1. rhombohedral LuAlO3 [R3c]: PBEsol me* 0.43 m_e
2. monoclinic PbSeO3 [P21/m], atomically thin sheet, 2-layer: PBE+rVV10L me* 0.57 m_e
3. ordered Al0.75Ga0.25Se, atomically thin sheet: AM05 me* 0.49 m_e
4. triclinic ordered BaSi0.75Ge0.25O3 [P1]: PBEsol me* 0.47 m_e
5. orthorhombic SnSi2C3 [Imm2]: PBE me* 0.29 m_e
6. rhombohedral InAlS3 [R32]: PBE me* 0.13 m_e
7. trigonal PbSbAsO6 [P312]: r2SCAN me* 0.38 m_e
8. monoclinic InBiSb2Se2Te4 [Pm]: r2SCAN (remark: doubtful: the gap is so narrow that the bands may be inverted) me* 0.29 m_e
9. CdI2-type SnSe2, atomically thin sheet, 1 ML: PBEsol+D3(BJ) me* 0.31 m_e
10. delta-GaSe, atomically thin sheet, 2-layer: PBE+D3(BJ) me* 0.14 m_e
11. orthorhombic SnO [Pmn21], atomically thin sheet, 4-layer: LDA (remark: doubtful: this method may have relaxed the cell to another structure than the given one) me* 0.24 m_e
12. triclinic H5As3O10 [P-1], atomically thin sheet, 1 ML: rev-vdW-DF2 me* 0.71 m_e
13. monoclinic BiSbTe3 [C2/m], atomically thin sheet, 1 ML: PBE+D3(BJ) me* 0.10 m_e
14. monoclinic Na2AgAl3O6 [C2/m]: PBE me* 0.36 m_e
15. Al4GeO8 [C2/m]: PBE me* 0.41 m_e
16. tetragonal NaLaHf2O6 [I-42m]: PBEsol (remark: doubtful) me* 1.24 m_e
17. monoclinic ScInTa2O8 [Cm]: PBEsol (remark: doubtful) me* 1.25 m_e
18. monoclinic ordered In0.75Ga0.25Se0.75S0.25 [Cm]: r2SCAN+D3(BJ) me* 0.15 m_e
19. orthorhombic ordered Sn0.5Ge0.5Se [Pmc21], atomically thin sheet, 2-layer: rev-vdW-DF2 me* 0.34 m_e
20. monoclinic ordered W0.5Mo0.5S1.5Se0.5 [Cm]: LDA (remark: doubtful) me* 0.65 m_e
21. monoclinic ZrSn2S6 [C2/m]: r2SCAN+D3(BJ) me* 0.78 m_e
22. orthorhombic GeWO5 [Pmc21]: PBE me* 0.65 m_e
23. monoclinic MgSiO3 [C2/m]: PBEsol me* 0.42 m_e
24. rhombohedral ordered Zn0.5Cd0.5PO3 [R3]: PBE+D3 me* 1.10 m_e
25. trigonal ordered Hf0.5Ti0.5SiC2 [P3m1]: PBE me* 0.59 m_e
26. 3R-MoSe2, atomically thin sheet, 4-layer: LDA me* 0.75 m_e
27. Cs4SnGeICl11 [Cm]: r2SCAN me* 0.60 m_e
28. In3Al2GaP3As3 [P31m]: PBE+D3(BJ) me* 0.09 m_e
29. rhombohedral ScGa3O6 [R3]: PBEsol me* 0.31 m_e
30. rhombohedral Bi2Se3: r2SCAN+D3(BJ) me* 0.15 m_e; vs experimental value: electron mass = 0.15 m_e (trigonal, density-of-states)
31. monoclinic ordered W0.25Mo0.75S2 [Cm]: PBE+D3(BJ) (remark: doubtful) me* 0.63 m_e
32. monoclinic Ge3Si3P4As2 [Cm]: r2SCAN+D3(BJ) me* 0.30 m_e